Relaxed structures from a DFT study of the aqueous cleavage of the Si-C bond of Si(OH)3-CH3 (a cluster model of a low-k organosilicate) by OH⁻; 1 further explicit water

They can include metastable forms and fragments. Learned potentials proposed many of the starting structures.

The reactants' complex (1 C, 9 H, 5 O and 1 Si atoms, charge -1, singlet), relaxed in B3LYP-D4 in a continuum of water:
16
pbc="F F F"
O -0.24 1.468 0.029
Si -0.938 0.039 0.037
O -1.264 -0.363 1.647
O 0.01 -1.196 -0.576
C -2.53 -0.079 -0.927
O 2.302 1.648 0.258
O 2.655 -1.033 0.29
H 1.277 1.598 0.146
H -1.627 -1.25 1.789
H 0.943 -1.216 -0.258
H -3.264 0.656 -0.56
H -2.982 -1.081 -0.838
H -2.359 0.12 -1.998
H 2.635 2.031 -0.568
H 2.758 -1.303 1.215
H 2.624 -0.039 0.313

The products' complex (1 C, 9 H, 5 O and 1 Si atoms, charge -1, singlet), relaxed in B3LYP-D4 in a continuum of water:
16
pbc="F F F"
O 2.257 -0.485 0.214
Si 1.287 -0.075 -1.079
O 2.48 0.184 -2.209
O 0.652 1.445 -0.788
C -0.865 0.065 2.152
O 0.172 -1.129 -1.443
O -2.344 -0.427 -1.24
H 1.786 -0.769 1.01
H 2.178 0.458 -3.086
H -2.493 -0.289 -0.294
H -0.867 -0.906 1.637
H 0.171 0.363 2.368
H -1.43 -0.014 3.092
H -0.282 1.454 -0.531
H -1.371 -0.696 -1.307
H -1.332 0.822 1.504

An intermediate (1 C, 9 H, 5 O and 1 Si atoms, charge -1, singlet), relaxed in B3LYP-D4 in a continuum of water:
16
pbc="F F F"
O -0.518 2.176 0.647
Si 0.3 0.716 0.301
O 1.828 1.654 0.364
O 0.863 -0.271 1.58
C 0.591 0.092 -1.459
O -1.33 -0.097 0.336
O -1.446 -2.761 0.249
H 0.108 2.906 0.763
H 2.607 1.101 0.219
H 0.221 -0.957 1.812
H 0 -0.804 -1.705
H 0.302 0.882 -2.174
H 1.654 -0.13 -1.644
H -1.899 0.237 1.045
H -1.416 -1.761 0.263
H -1.864 -2.984 -0.596
